BaCuSi in P2_13 / r2SCAN meta-GGA / perceptual lightness L* 76 / a* -3 / yellowness (b*) -2 / metric chroma C*_ab 4
La2PtGa3 in Pmm2 / r2SCAN meta-GGA / perceptual lightness L* 72 / a* 0.00 / yellowness (b*) 3 / metric chroma C*_ab 3
La2YCoBi in P4/mmm / r2SCAN+rVV10 / perceptual lightness L* 73 / a* 2 / yellowness (b*) 2 / metric chroma C*_ab 3
Hf3CoPd2Al3 in P-62m / r2SCAN meta-GGA / perceptual lightness L* 81 / a* -3 / yellowness (b*) 9 / metric chroma C*_ab 9
V3Mo2B6 in Cmmm / r2SCAN meta-GGA / perceptual lightness L* 77 / a* 1 / yellowness (b*) 3 / metric chroma C*_ab 3
ScIrGa3 in Pm-3m / r2SCAN meta-GGA / perceptual lightness L* 75 / a* -2 / yellowness (b*) 1 / metric chroma C*_ab 2
BaPd2Ga5 in Immm / r2SCAN meta-GGA / perceptual lightness L* 85 / a* -1 / yellowness (b*) 6 / metric chroma C*_ab 6
AgGa8 in I4/mmm / r2SCAN meta-GGA / perceptual lightness L* 96 / a* 0.00 / yellowness (b*) 0.00 / metric chroma C*_ab 0.00
ThRh2 in P63/mmc / r2SCAN meta-GGA / perceptual lightness L* 79 / a* 3 / yellowness (b*) -1 / metric chroma C*_ab 3
LaAuSi in Immm / r2SCAN meta-GGA / perceptual lightness L* 73 / a* -5 / yellowness (b*) 4 / metric chroma C*_ab 7
Y4CoGa12 in Im-3m / r2SCAN meta-GGA / perceptual lightness L* 82 / a* 1 / yellowness (b*) -2 / metric chroma C*_ab 3
BaCuZn4 in C2/m / r2SCAN meta-GGA / perceptual lightness L* 84 / a* -1 / yellowness (b*) 1 / metric chroma C*_ab 1
MgCo2Al in P4/mmm / r2SCAN meta-GGA / perceptual lightness L* 80 / a* 2 / yellowness (b*) 1 / metric chroma C*_ab 2
TaZn2In in P4/mmm / r2SCAN meta-GGA / perceptual lightness L* 76 / a* -5 / yellowness (b*) 2 / metric chroma C*_ab 5
Ca5Mg6 in C2/m / r2SCAN meta-GGA / perceptual lightness L* 89 / a* 0.00 / yellowness (b*) 5 / metric chroma C*_ab 5
Hf3Zr4P8 in C2/m / r2SCAN meta-GGA / perceptual lightness L* 69 / a* 5 / yellowness (b*) 6 / metric chroma C*_ab 8
Ta4NiGa in I422 / r2SCAN meta-GGA / perceptual lightness L* 76 / a* 2 / yellowness (b*) 1 / metric chroma C*_ab 3
La4AsSe3 in I4/mmm / r2SCAN+rVV10 / perceptual lightness L* 49 / a* -13 / yellowness (b*) -4 / metric chroma C*_ab 14
YPd8P2 in C2/m / r2SCAN meta-GGA / perceptual lightness L* 80 / a* 3 / yellowness (b*) 3 / metric chroma C*_ab 4
ScMgZn6 in Amm2 / r2SCAN meta-GGA / perceptual lightness L* 86 / a* 0.00 / yellowness (b*) 3 / metric chroma C*_ab 3
AlB2 in P6/mmm / r2SCAN meta-GGA / perceptual lightness L* 81 / a* 5 / yellowness (b*) 13 / metric chroma C*_ab 14
PdCuAl2 in P4/mmm / r2SCAN meta-GGA / perceptual lightness L* 81 / a* -1 / yellowness (b*) -1 / metric chroma C*_ab 1
Ti4ZnGeN2 in P-6m2 / r2SCAN meta-GGA / perceptual lightness L* 77 / a* -1 / yellowness (b*) 3 / metric chroma C*_ab 3
YAu4Sn2 in R-3m / r2SCAN meta-GGA / perceptual lightness L* 86 / a* 1 / yellowness (b*) 18 / metric chroma C*_ab 18